Simulation summary

According to r²SCAN on r²SCAN+rVV10 geometries, a C atom (in C8H23HfN4; bonded to 2 H, N and C; one of 2 alike) of the adsorbed product of the step O-Hf(NEtMe)3* + Me2NNH2 → O-Hf(NEtMe)2(NHNMe2)* + HNEtMe (earlier: Hf(NEtMe)4 binds at O-H and loses NEtMe as HNEtMe) on α-cristobalite SiO<sub>2</sub>(101) slab with single (Q3) silanols at a coverage of 4.9 nm⁻² (coverage = 0.61/nm2) (remark: the product may have lower forms) has a Bader charge of C (ground state) of 0.39 e, a Bader charge of C (with the core hole, counting its charge) of -0.74 e and an adsorbate's gain of Bader electrons with the core hole (which overstates the charge transfer) of 0.07.

At the r²SCAN on r²SCAN+rVV10 geometries level, a C atom (in C3H7ClSi; bonded to 3 H and C) of reacted Si(nPr)Cl3 (split into C3H7ClSi (on O and Ru) and 2 × Cl (on Ru)) on Ru(0001)-p(2×2)-O (θ = 1/4, hcp sites) (coverage = 0.99/nm2) (remark: other products may be lower) shows a Bader charge of C (ground state) of 0.02 e.

At the r²SCAN on r²SCAN+rVV10 geometries level, a C atom (bonded to 2 H, C and Si) of intact adsorbed Si(nPr)Cl3 on amorphous Al<sub>2</sub>O<sub>3</sub> surface with OH at an areal density of 7.2 nm⁻² (coverage = 0.90/nm2) (remark: one small patch, and a learned potential made the glass; the surface is metastable, as it has a lower form; at best metastable, as a reacted form is lower; a bond of the surface opens) shows a Bader charge of C (ground state) of -0.70 e, a Bader charge of C (with the core hole, counting its charge) of -1.39 e and an adsorbate's gain of Bader electrons with the core hole (which overstates the charge transfer) of 0.09.

At the r²SCAN on r²SCAN+rVV10 geometries level, a C atom (in C2H6Al; bonded to 3 H and Al, and to Mo of the surface) of the adsorbed product of the step AlMe3 → AlMe2* + Me* on bare Mo(110) (coverage 0.89 per nm²) (remark: the product may have lower forms) shows a Bader charge of C (ground state) of -0.65 e, a Bader charge of C (with the core hole, counting its charge) of -1.37 e and an adsorbate's gain of Bader electrons with the core hole (which overstates the charge transfer) of 0.66.